Computed values

| Formula | Space group | System | Method | Work function [eV] |
|---|---|---|---|---|
| Ti₂SnN(101̄2) | P6₃/mmc | - | r²SCAN | 3.5 |
| Pd2Ti4N3 | P-3m1 | (0001) surface | r²SCAN | 4.0 |
| Zr2WRe3 | R-3m | (10-17) surface | r²SCAN | 3.8 |
| η2-CuAl(0 0 1) | - | - | r²SCAN | 4.2 |
| Zr₃Nb₈C₇(101̄6) | P3̄m1 | - | r²SCAN | 4.1 |
| NiCuZn₂(2 1 1) | Pmmn | spin-unpolarized | r²SCAN | 4.7 |
| MnFe5Si4 | C2/m | (101) surface | r²SCAN | 4.6 |
| Ti₂RuAu₂(0 0 1) | I4/mmm | - | r²SCAN | 5.0 |
| RaAcS₂(0001) | R3̄m | - | r²SCAN | 2.6 |
| V2Ag6C | P-3m1 | (0001) surface | r²SCAN | 4.3 |
| TaBe(0 4 1) | Cmcm | - | r²SCAN | 4.6 |
| PtIn(101̄3) | P6/mmm | - | r²SCAN | 4.5 |
| Y₅Rh₄Ge₁₀(1 0 1) | P4/mbm | - | r²SCAN | 3.9 |
| ThCoAlH₂(112̄4) | P6₃/mmc | - | r²SCAN | 3.6 |
| LiRuAl₂(1 1 1) | Fm3̄m | - | r²SCAN | 3.5 |
| Zr₃Pt₂N₂(0001) | P6₃/mmc | - | r²SCAN | 3.7 |
| Hf3Pt | Pm-3n | (111) surface | r²SCAN | 3.6 |
| ScRu₂Sb(3 3 1) | Fm3̄m | - | r²SCAN+rVV10 | 3.9 |
| Y₅Cu₄Bi₃(011̄4) | P3̄m1 | - | r²SCAN | 3.6 |
| Cr7Nb5O24 | Cmm2 | (010) surface | r²SCAN | 6.1 |
| ordered W₀.₈Mo₀.₂(1 0 3) | I4/mmm | - | r²SCAN | 4.2 |
| Ta₂Sb₃Se₂S₂(0 0 1) | P1̄ | - | r²SCAN+D4 | 5.8 |
| Os2WAl | Fm-3m | (331) surface | r²SCAN+rVV10 | 5.0 |
| LiVIr₂(1 0 0) | Fm3̄m | - | r²SCAN+rVV10 | 3.5 |
| NiGeAs | Pmn21 | (110) surface, no spin | r²SCAN | 4.8 |
| CrFe₂Co₄Pt₉(1 1 4) | P4/mmm | - | r²SCAN | 5.0 |
| Hf3TaWSi3N | P-31m | (11-22) surface | r²SCAN | 4.0 |
| Cs₃Cu₈Sb₄(0 0 1) | C2/m | - | r²SCAN+rVV10 | 2.4 |
| Ta₂NbOs₂(1 0 7) | I4/mmm | - | r²SCAN | 4.3 |
| Ti2CoAl3 | P63/mmc | (21-30) surface | r²SCAN | 4.0 |
| LiMgPt₂(2 1 1) | Fm3̄m | - | r²SCAN | 4.0 |
| Mg2CoNi3 | P63/mmc | (21-30) surface | r²SCAN | 4.0 |